First-principles data

crystal; symmetry; case; functional; result; expt.
AsCsHK; P3m1; -; hybrid DFT (HSE06); formation energy -0.36 eV per atom; -
Hf₂Se₃TaTe₃; P3m1; -3% biaxial strain in the (0001) plane; rVV10; volume 26.1 Å³ per atom; -
CsCuSe; Cmcm; +2.4% uniaxial strain along [100], other dimensions held; DFT (LDA); "energy relative to the unstrained cell 1.686 meV/atom; uniaxial stress, positive in tension 0.660 GPa"; -
AsCZr₂; R3m; -; DFT (r2SCAN); "density 6.770 g/cm³; mean distance to the nearest neighbour 2.459 Å; lattice constant a 3.478 Å; lattice constant c 18.93 Å; mean distance from the Zr site to its 3 nearest neighbours 2.373 Å"; -
Hf₂In₃Zn; P2/m; -; optPBE-vdW; density of states within about 0.4 eV of the Fermi level 0.417 states/eV per atom; -
AgAlS₂; P3m1; -; DFT (LDA); calculated band gap 1.70 eV; AgAlS2 (chalcopyrite, I-42d): band gap 3.13 eV
HgAlSCl; P3m1; -; r2SCAN+D3(BJ); mean electron effective mass 0.34 electron masses; -
AsPV; C2/m; -; DFT (r2SCAN); bulk modulus 140 GPa; -
Ag₂GeLaSi; I4mm; -1.2% biaxial strain in the (001) plane; TPSS; density of states within about 0.2 eV of the Fermi level 0.245 states/eV per atom; -
NiTi₃; P4/mmm; -; DFT-PBEsol; resistivity at 300 K 46.1 μΩ cm; -
AlAu₆Ta; P4/mmm; -; TM; volume 17.0 Å³ per atom; -
trigonal BaSi₂; -; +1.5% biaxial strain in the (10-10) plane; hybrid DFT (HSE06); calculated band gap 0.00 eV; unstrained BaSi2 (orthorhombic BaSi2 type, Pnma): band gap 1.3 eV (300 K, indirect)